r2SCAN run on Ga(SO4)F (P-1) finished: E(VB) − E(VB−1) = 0.12 eV
r2SCAN run on ScFe₂Ge₂ (I4/mmm) finished: abs. cross section per particle volume (small sphere in water, 400–700 nm) = 17 μm²/μm³, abs. cross section per particle volume (small sphere in water, 700–1350 nm) = 5.5 μm²/μm³
r2SCAN run on Cr₃Co₃B₄ (Amm2) finished: single-crystal elastic constant C11 = 256 GPa, single-crystal elastic constant C12 = 133 GPa, single-crystal elastic constant C13 = 200 GPa, single-crystal elastic constant C22 = 438 GPa, single-crystal elastic constant C23 = 124 GPa, single-crystal elastic constant C33 = 467 GPa
r2SCAN run on Ba₂Sr₃Ag₂ (C2/m) finished: theoretical energy gap = 0.00 eV
r2SCAN run on Y₂Pd₃Ag₄ (C2/m) finished: Y 4d PDOS per atom integrated over occupied states = 2.1, occupied Y 4d band center relative to the Fermi level = -2.74 eV, Pd 4d PDOS per atom integrated over occupied states = 9.4, occupied Pd 4d band center relative to the Fermi level = -2.84 eV, Ag 4d PDOS per atom integrated over occupied states = 9.8, occupied Ag 4d band center relative to the Fermi level = -5.04 eV
r2SCAN run on HoMoO₄Cl (C2/m) finished: incompressibility = 82 GPa
r²SCAN+rVV10 run on CsAgMgBr4 (P21/m) finished: nearest-neighbour bond length d(Mg–Br) = 2.46 Å, nearest-neighbour bond length d(Ag–Br) = 2.67 Å, nearest-neighbour bond length d(Cs–Br) = 3.48 Å
r2SCAN run on TaO₂ (tantalum dioxide) (I4₁/a) finished: mean Bader atomic volume of tantalum = 10.3 Å3, mean Bader atomic volume of oxygen = 12.3 Å3